DFT-r2SCAN run on Ca₄GeS₅ (space group I4) finished: rms vibrational amplitude of calcium along a single axis at T = 298 K = 0.097 angstrom, rms vibrational amplitude of germanium along a single axis at T = 298 K = 0.173 angstrom, rms vibrational amplitude of sulfur along a single axis at T = 298 K = 0.101 angstrom
HSE06 + SOC run on GeP7 (space group P21/c), electrons finished: maximum PF/τ at room temperature = 12 ×10¹⁰ W/(m K² s), maximum PF/τ at 600 K = 27 ×10¹⁰ W/(m K² s), maximum PF/τ at 900 K = 40 ×10¹⁰ W/(m K² s)
r2SCAN+rVV10 run on BaSr₃Bi₂O (space group I4mm), T = 300 K finished: lattice thermal conductivity κL of an individual 100 nm crystallite along the a axis = 2.4 W/mK, b-axis κph within one 100 nm crystallite = 2.4 W/mK, c-axis lattice thermal conductivity of a single 100 nm grain = 0.65 W/mK
DFT-r2SCAN run on Cs₂Al₂O(PO₄)₂ (space group P1̄) finished: square root of the a-axis mean-square displacement of Cs at 298 K = 0.143 angstrom, root-mean-square displacement of cesium atoms along b at 298 K = 0.159 angstrom, root mean square atomic displacement (Cs, ∥ c, 298 K) = 0.151 angstrom, square root of the a-axis mean-square displacement of Al at 298 K = 0.093 angstrom, root-mean-square displacement of aluminum atoms along b at 298 K = 0.086 angstrom, root mean square atomic displacement (Al, ∥ c, 298 K) = 0.113 angstrom
r2SCAN+U run on Ba₂NiTeO₆ (space group R3̄m) finished: shortest Te–O distance = 1.93 angstrom, shortest Ni–O distance = 2.03 angstrom, shortest Ba–O distance = 2.85 angstrom
r2SCAN + SOC run on AgCd₂GaSe₄ (space group Pm), holes (remark: The undoped crystal's own electrons and holes change the coefficient by 10 μV/K or more up to 10²⁰ per cm³ at 300 K, up to 10²⁰ at 600 K and up to 10²⁰ at 900 K, and the second set's often at heavier doping and lower temperature too. Those values, of which some even have their sign reversed, hang on the gap, and on giving electrons and holes the same relaxation time. r2SCAN usually makes a gap too narrow. HSE06 gives these bands a gap of 0.02 eV) finished: thermoelectric power (TEP) at room temperature with doping of 1e+18 per cubic centimetre = 16 μV/K, thermoelectric power (TEP) at room temperature with doping of 1e+19 per cubic centimetre = 37 μV/K, thermoelectric power (TEP) at room temperature with doping of 1e+20 per cubic centimetre = 121 μV/K, thermoelectric power (TEP) at room temperature with doping of 1e+21 per cubic centimetre = 28 μV/K
DFT-r2SCAN run on TiSiO₄ (space group F4̄3m) (remark: has imaginary modes) finished: high-frequency dielectric constant = 2.46, ionic dielectric constant ε_ion = 2.24, RI = 1.57, birefringence = 0.000, reflectance R (hν < Eg) = 0.049, high-frequency polarizability α∞ = 9.60 Å³ per formula unit
r2SCAN + SOC run on Ca6Ge2O (space group Fm-3m) (remark: The undoped crystal's own electrons and holes change the coefficient by 10 μV/K or more up to 10¹⁹ per cm³ at 600 K and up to 10²⁰ at 900 K, and the second set's often at heavier doping and lower temperature too. Those values, of which some even have their sign reversed, hang on the gap, and on giving electrons and holes the same relaxation time. r2SCAN usually makes a gap too narrow. HSE06 gives these bands a gap of 0.79 eV) finished: 300 K thermoelectric power (TEP) without doping = -717 μV/K, 600 K thermoelectric power (TEP) without doping = -377 μV/K, 900 K thermoelectric power (TEP) without doping = -264 μV/K
r2SCAN + SOC run on MgGa2SnAs4 (space group I-42m) (remark: The undoped crystal's own electrons and holes change the coefficient by 10 μV/K or more up to 10¹⁸ per cm³ at 900 K, and the second set's often at heavier doping and lower temperature too. Those values hang on the gap, and on giving electrons and holes the same relaxation time. r2SCAN usually makes a gap too narrow. HSE06 gives these bands a gap of 1.10 eV) finished: 600 K thermoelectric power (TEP) without doping = -462 μV/K, 900 K thermoelectric power (TEP) without doping = -303 μV/K
r2SCAN+U run on Mg₂TaMoO₆ (space group R3), T = 300 K finished: lattice thermal conductivity along the a axis = 8.9 W/mK, b-direction phonon thermal conductivity kph = 8.9 W/mK, lattice thermal conductivity along [001] = 9.3 W/mK
r2SCAN+rVV10 and r2SCAN run on BaCu₂SnSeS₃ (space group P1) (remark: signs depend on the cell's orientation) finished: piezoelectric polarisation per unit strain, e11 = 0.18 C m⁻², piezoelectric polarisation per unit strain, e12 = 0.10 C m⁻², piezoelectric polarisation per unit strain, e13 = -0.11 C m⁻², piezoelectric polarisation per unit strain, e14 = 0.03 C m⁻², piezoelectric polarisation per unit strain, e15 = -0.03 C m⁻², piezoelectric polarisation per unit strain, e16 = 0.16 C m⁻²
DFT-r2SCAN run on HfZrO4 (space group Cmmm) finished: CBM shift per unit temperature at room temperature excluding lattice expansion = -0.22 meV/K, zero-point renormalization of the conduction band minimum at fixed lattice parameters = -263 meV, phonon-induced CBM shift at room temperature in a fixed cell = -291 meV
r2SCAN+rVV10 run on MgGaAlSe₄ (space group I4̄) finished: rms vibrational amplitude of magnesium along a single axis at T = 298 K = 0.119 angstrom, rms vibrational amplitude of gallium along a single axis at T = 298 K = 0.103 angstrom, rms vibrational amplitude of aluminum along a single axis at T = 298 K = 0.106 angstrom, rms vibrational amplitude of selenium along a single axis at T = 298 K = 0.106 angstrom
r2SCAN+rVV10 run on RbMgP (space group P4/nmm) finished: rms vibrational amplitude of rubidium along a single axis at T = 298 K = 0.132 angstrom, rms vibrational amplitude of magnesium along a single axis at T = 298 K = 0.101 angstrom, rms vibrational amplitude of phosphorus along a single axis at T = 298 K = 0.098 angstrom
DFT-r2SCAN run on SrYCuSe₃ (space group Cmcm) finished: frequency of the highest polar LO mode = 230 cm-1
r2SCAN+rVV10 run on NaClO₄·2H₂O (space group P1̄) finished: Δa/a (%) per 1% ΔV/V = 0.58, percent change in lattice parameter b per 1% change in volume = 0.12, linear strain along c (%) per 1% increase in volume = 0.16